Computed values

* Fe3Co4Ir (P4/mmm): DFT (r2SCAN) imaginary part of the interband dielectric function at 0.5 eV 68, imaginary part of the interband dielectric function at 0.75 eV 34, imaginary part of the interband dielectric function at 1 eV 34, imaginary part of the interband dielectric function at 1.25 eV 26, imaginary part of the interband dielectric function at 1.5 eV 23, imaginary part of the interband dielectric function at 2 eV 22
* monoclinic Pt$_2$CuZn$_4$ (P2$_1$/c): DFT (r2SCAN) EFG V$_{zz}$ (Cu) -9.67 ×10²¹ V/m², η of the EFG at Cu 0.03, magnitude of e²qQ/h at the Cu site 51.5 MHz, frequency of the uppermost Cu NQR line 25.7 MHz
* AgScS2 (C2/m): DFT (r2SCAN) modulus of rigidity (G) 18.4 GPa, Young's modulus (Y) 50.2 GPa, Poisson ratio (ν) 0.37, crystal density 4.26 g/cm³, bulk modulus under hydrostatic loading 51.0 GPa, Ranganathan–Ostoja-Starzewski anisotropy index 6.6
* C11H14N4 (P-1): r2SCAN+rVV10 ΔE(VB1–VB2) 0.01 eV
* BaAu2Ga5 (Immm): DFT (r2SCAN) imaginary part of the interband dielectric function at 0.5 eV 66, imaginary part of the interband dielectric function at 0.75 eV 60, imaginary part of the interband dielectric function at 1 eV 49, imaginary part of the interband dielectric function at 1.25 eV 37, imaginary part of the interband dielectric function at 1.5 eV 34, imaginary part of the interband dielectric function at 2 eV 26
* monoclinic Sr$_3$AuIn$_3$ (C2/m): DFT (r2SCAN) N(E$_F$) with SOC 0.61 per eV per atom
* TlCaIn2Br5 (Cmc21): r2SCAN+rVV10 energy above the convex hull 79 meV per atom, cohesive energy per atom 3.16 eV atom⁻¹, crystal density 4.55 g/cm³, formation energy per atom including spin-orbit coupling -1.218 eV atom⁻¹
* Ni5Ir (C2/m): DFT (r2SCAN) magnetic moment per atom 0.81 μB per atom
* CsCdAlCl6 (P312): hybrid DFT (HSE06) computed E$_g$^dir 5.72 eV, computed band gap with SOC 5.71 eV
* C10H18N2O6Zn2 (P21/c): r2SCAN + spin-orbit coupling valence-band spin-splitting energy 0.00 meV, valence-band spin-splitting strength α$_v$ 0.00 eV Å, energy separation of the spin-split conduction bands 0.00 meV, conduction-band spin-splitting coefficient α 0.00 eV Å
* BaAu2SbSe4 (I222): r2SCAN+rVV10 minimum gold–selenium bond distance d$_{min}$ 2.45 Å, minimum antimony–selenium bond distance d$_{min}$ 2.66 Å, minimum barium–selenium bond distance d$_{min}$ 3.40 Å
* tetragonal Ti$_2$Ru (I4/mmm), 99Ru Mössbauer spectrum: DFT (r2SCAN) Ru Mössbauer isomer shift with respect to ruthenium metal 0.06 mm/s, signed quadrupole coupling constant (QCC) of Ru -0.04 mm/s, EFG V$_{zz}$ (Ru) -0.46 ×10²¹ V/m², η of the EFG at Ru 0.00